Computed values

## tungsten aluminium boride (Cmcm, #63)
r2SCAN+SOC + Boltzmann transport results
remark: the same calculation in r2SCAN missed its lab check
electrical resistivity due to phonon scattering at 373 K, current along a: 18.5 μΩ·cm
b-axis phonon-limited resistivity at 373 K: 90.1 μΩ·cm
phonon-limited electrical resistivity along c at 373 K: 32.4 μΩ·cm
orientationally averaged phonon-limited resistivity at 373 K: 31.3 μΩ·cm

## amorphous oxide with a metal composition of In:Ga:Zn = 4:1:1, O atom (of a hydroxyl; neighbours In at 2.07 Å (which has 6 O), In at 2.21 Å (4 O), In at 2.54 Å (7 O); H at 0.973 Å; 0.97 Å from the defect) at interstitial H (charge -1; as a hydroxyl; nearest metals In at 2.4 Å, In at 2.5 Å, In at 2.8 Å, In at 2.9 Å and In at 2.9 Å)
LAK ΔSCF on r2SCAN geometries results
remark: a learned potential made the glass; it may ionize in a larger cell; metals trap two of the electrons, and in HSE06 such forms are almost never as stable as charge +1; includes a lasting rearrangement of the glass; without the cell's charged background, about 0.2 eV higher per unit of positive charge
O 1s core-level shift (CLS) from the mean O binding energy in the pristine film: 1.71 eV

## HfO$_{2}$:(Nb,N) in the polar Pca2₁ phase, 3.12% cation-site Nb and 1.56% anion-site N, zero pressure, single Hf$_{31}$NbO$_{63}$N SQS realization, lowest switching path found with all atoms free to move independently, 32 f.u.
r²SCAN results
remark: not checked against measurements
ferroelectric switching energy barrier: 65.0 meV per formula unit

## OH adsorbed on bare θ-TaN(0001), ending in Ta, coverage 1.12 per nm², intact
r2SCAN+rVV10 results
remark: the surface is metastable, as it has a lower form; at best metastable, as a reacted form is lower in r2SCAN+rVV10
net Bader charge of the adsorbate: -0.70 e
adsorption-induced work function change: -0.60 eV
size of the Hirshfeld-partitioned spin moment on the adsorbed species: 0.00 μ_B

## Al-site Mo at the [1$\bar{1}$0] symmetric tilt Σ3 (111) grain boundary in CsCl-type RuAl, A = 0.62 nm² per solute
PBEsol results
remark: not checked against measurements
energy of the solute at its most stable segregation site minus that on a substitutional site in bulk RuAl: 0.45 eV

## surface reaction Al(CH$_{3}$)Cl$_{2}$_ads → Al(CH$_{3}$)Cl_ads + Cl_ads on RhAl(110), Al/Rh termination
optB88-vdW//rev-vdW-DF2 results
remark: the same calculation in rev-vdW-DF2 missed its lab check; no saddle was found on the path
peak energy of the proposed reaction pathway with respect to the adsorbed reactant: 0.03 eV
highest energy on the proposed pathway, relative to the vapor-phase reactant: -1.77 eV

## SiMe3(OH) adsorbed on bare Co(0001), molecular adsorbate, areal density 1.19 nm⁻²
r2SCAN+rVV10 results
surface distortion energy: 0.09 eV
adsorbate contribution to the deformation energy: 0.07 eV
interaction term of the adsorption energy, with adsorbate and surface in their deformed geometries: -1.02 eV
nonlocal correlation contribution to the adsorption energy (dispersion): -0.42 eV

## gaseous AsH(OMe), name: hydrido(methoxo)arsenic
binary-encounter-Bethe (BEB) theory on Hartree-Fock orbitals with an ωB97M-V threshold results
remark: not checked against measurements
total electron impact ionisation cross-section at 70 eV: 8.37 Å²
total electron impact ionisation cross-section at 100 eV: 8.10 Å²
total electron impact ionisation cross-section at 200 eV: 6.38 Å²
total electron impact ionisation cross-section at 500 eV: 3.73 Å²
total electron impact ionisation cross-section at 1000 eV: 2.25 Å²

## ZrSiO4 (I41/amd), interstitial K
r²SCAN results
nearest-neighbor K-O distance (charge state +1): 2.23 angstrom
nearest-neighbor K-O distance (charge state 0): 2.26 angstrom

## the gas-phase ion-pair formation e⁻ + AsH2I → AsH2⁺ + I⁻ + e⁻
r2SCAN-D4//ωB97X-D3(BJ) results
remark: not checked against measurements
thermochemical threshold E$_{th}$(0 K): 8.71 eV

## a-In$_{2}$O$_{3}$, O atom (bonded to 4 In at 2.06 to 2.34 Å), defect-free quenched configuration #3
HSE06 on r2SCAN geometries results
remark: such values missed their lab check; a learned potential made the glass
C_Q(¹⁷O): 2.83 MHz

## Pbcn HfO$_{2}$ (011) slab in vacuum (12 cation layers), orientation given in the axes of a 4.9 × 5.7 × 5.2 Å cell, both faces clean
r2SCAN+rVV10 results
remark: not checked against measurements; the k-mesh can miss a band edge
ionisation potential averaged over the two faces: 7.48 eV
depth of the conduction band minimum below the vacuum level, averaged over both faces: 2.70 eV
calculated VBM–CBM gap (counting any surface states): 4.8 eV

## a single Cu adatom on Ta(110) with Ge in a quarter of its top layer
transition-state theory on PBEsol with r2SCAN+rVV10's prefactor results
remark: not checked against measurements; the clean slab's structure differs between functionals; the added element's arrangement is assumed; the prefactor is assumed, and may be tenfold off
exchange frequency per pathway with a surface atom at 25 °C: 86000 s⁻¹
exchange frequency per pathway with a surface atom at 100 °C: 2.9e+06 s⁻¹
exchange frequency per pathway with a surface atom at 250 °C: 1.6e+08 s⁻¹
exchange frequency per pathway with a surface atom at 400 °C: 1.5e+09 s⁻¹

## a vacancy of Cu in amorphous Cu50Zr50, mean over sites
RPBE on r2SCAN geometries results
remark: not checked against measurements; a learned potential made the glass; sites were chosen for an easy hop of the host's atom
Cu–vacancy exchange barrier for a neighbouring Cu atom: 0.75 eV

## unsupported (100) nanosheet of 9 cation layers taken from cubic rock-salt GaN (Fm-3m), no adsorbates
r2SCAN+rVV10 results
remark: not checked against measurements
mean effective coordination number CN_eff for cation plane 1 from the top surface and its counterpart from the bottom surface: 5.0
mean effective coordination number CN_eff for cation plane 2 from the top surface and its counterpart from the bottom surface: 6.0
mean effective coordination number CN_eff for cation plane 3 from the top surface and its counterpart from the bottom surface: 6.0
mean effective coordination number CN_eff for cation plane 4 from the top surface and its counterpart from the bottom surface: 6.0
mean effective coordination number CN_eff for cation plane 5 from the top surface and its counterpart from the bottom surface: 6.0

## diamond cubic elemental silicon, manganese on a lattice site (Mn$_{Si}$), charge -2, spin 5/2, about Td symmetry, nucleus: Mn with 4 Si at 2.43 to 2.44 Å, part of the defect and with the most spin
HSE06 results
remark: transition-metal guests' couplings missed their lab check; the orbital term is left out, and may be large
isotropic hyperfine constant a of ⁵⁵Mn: -47.9 MHz
⁵⁵Mn anisotropic hyperfine coupling b (A∥ = a + 2b): 0.00 MHz

## Ir_2 on one layer of hexagonal BN (h-BN), no chemical reaction with the support
rev-vdW-DF2 results
remark: the same calculation in r2SCAN+rVV10 missed its lab check
energy of the heaped or upright form less the flat-lying form: -0.48 eV

## wet-chemical oxidation of the germanium–tin bond in GeH$_{3}$–SnH$_{3}$ (GeSn cluster model) by aqueous peracetic acid, 3 extra explicit waters, c(etchant) = 1 mol/L, oxidation in one step
ωB97M-V/C-PCM//B3LYP-D4 results
remark: this method missed its lab check; probably too high, as this functional overestimates saddles with a long O-O bond
Gibbs energy of activation Δ‡G at 25 °C referenced to the separated reactants (Ge–O and Sn–O bond making, Ge–Sn and O–O bond breaking): 148.2 kJ mol⁻¹

## pair of neutral Li and Al atoms in vacuum, state: lowest found, energy reference: free atoms
scalar-relativistic PBE0 results
remark: not checked against measurements
interatomic potential energy U(r) at r = 2 Å: 0.092 eV
interatomic potential energy U(r) at r = 2.2 Å: -0.500 eV

## amorphous SiO$_{2}$ film surface with an areal OH density of 4.1/nm², reaction Mo(CO)6 → Mo(CO)5* + CO at a full inhibitor layer of butanoic acid (bound by nPrCOOH + OH* → C4H7O2* + H2O; 3.4 per nm²), less one molecule per cell,, 1.45 nm² periodic slab model
ωB97M-V//r2SCAN+rVV10 results
remark: not checked against measurements; one patch of a glass that a learned potential made; the slab has a lower form
E$_{TS}$ relative to the separated reactants: 0.58 eV
barrier height measured from the adsorbed state: 1.31 eV
ΔE‡ shift of the TS level by the inhibitor (inhibited − uninhibited, best site on each): 0.36 eV
reaction energy from the separated reactants to the adsorbed products: -0.09 eV
ΔE$_{rxn}$ (separated reactants → separated products): 0.05 eV

## NiSi(010) (clean surface, Pnma indexing, b = shortest axis), Si atom (in C2H6ClSi; bonded to 2 C and Cl, and to Si of the surface) of reacted SiMe2Cl2 (split into C2H6ClSi (on Ni and Si) and Cl (on Si)), adsorbed at a surface density of 0.89 × 10¹⁴ per cm²
r2SCAN ΔSCF on r2SCAN+rVV10 geometries results
remark: not checked against measurements; the thin slab distorts; the surface is metastable, as it has a lower form; other products may be lower
core-level Si 2p3/2 binding-energy shift (relative to Si bonded to 2 C and 2 Cl in gaseous SiMe2Cl2, after adding the adsorbate-free surface's work function): -2.73 eV
initial-state part of the Si 2p3/2 shift (relative to Si bonded to 2 C and 2 Cl in gaseous SiMe2Cl2, after adding the adsorbate-free surface's work function): -0.30 eV
final-state (screening) part of the Si 2p3/2 shift (relative to Si bonded to 2 C and 2 Cl in gaseous SiMe2Cl2, after adding the adsorbate-free surface's work function): -2.43 eV

## As dangling bond (backed by one Al, one Ga and one In) near the interface of Al$_{2}$O$_{3}$ on As-terminated In$_{0.5}$Ga$_{0.5}$As(001), 1.1 Å deep in In$_{0.5}$Ga$_{0.5}$As, interface 1, top As-terminated In$_{0.5}$Ga$_{0.5}$As(001)/Al$_{2}$O$_{3}$ interface
HSE06 results
remark: one site in one model; one charge is only metastable; this method failed its lab check on Si and SiC
+1/0 CTL relative to the In$_{0.5}$Ga$_{0.5}$As VBM: 0.56 eV
0/-1 CTL relative to the In$_{0.5}$Ga$_{0.5}$As VBM: 0.62 eV

## electron-induced heterolytic cleavage CF$_{3}$CH$_{2}$CH$_{3}$ → CF$_{3}$CH$_{2}$CH$_{2}$⁺ + H⁻ in the gas phase, parent molecule: 1,1,1-trifluoropropane
CCSD(T)//ωB97X-D3(BJ) results
remark: not checked against measurements
thermochemical threshold E$_{th}$(0 K): 12.43 eV

## WCl$_{5}$ on O-terminated TiN(111), with 1 ML O in the next-layer N sites and 1/3 of the O atoms capped by H, molecular adsorbate, areal density 1.08 nm⁻²
rev-vdW-DF2 results
remark: not checked against measurements; an idealized termination
adsorbate binding energy E$_{b}$ (more negative = stronger binding): -1.09 eV